compound	space group	method	shear modulus of elasticity [GPa]	tensile modulus [GPa]
Co6C9H14Se6	Cm	r2SCAN meta-GGA	9	23
cubic TiMoMn4	F-43m	r2SCAN meta-GGA	83	195
hexagonal Sc3Rh3SiP2	P-62m	r2SCAN meta-GGA	81	209
Ca3Fe2B4C4As2	C2	r2SCAN meta-GGA	71	176
Bi12NiO20	C2	r2SCAN+U	30	75
chalcopyrite MgGeAs2	-	r2SCAN meta-GGA	29	76
tetragonal TaV4B4	I4/mmm	r2SCAN meta-GGA	200.4	474
monoclinic K3Mg3Mn2Zn7P9	Cm	r2SCAN meta-GGA	35	86